Simulation summary

| compound | system | theory | remark | ground-state QTAIM charge of C [e] | Bader charge of C with the core hole (hole charge included) [e] | number of electrons gained by the adsorbate on core-hole formation from Bader analysis, which overestimates the charge transfer |
|---|---|---|---|---|---|---|
| (101) surface of α-cristobalite SiO$_2$ with a single-silanol density of 4.9 nm⁻² | C atom (in C6H15HfO3; bonded to 3 H and C; one of 3 alike) of the adsorbed product of the step O-H* + Hf(OEt)4 → O-Hf(OEt)3* + EtOH, coverage 0.61 per nm² | r2SCAN on r2SCAN+rVV10 geometries | the product may have lower forms | -0.01 | -1.11 | 0.05 |